Calculated properties

According to DFT-HSE06, NaBiHf2O6 in C2/m has a computed band gap of 4.32 eV.
According to vdW-DF2, Ga4NAs2Sb in R3m has a computed band gap of 0.00 eV.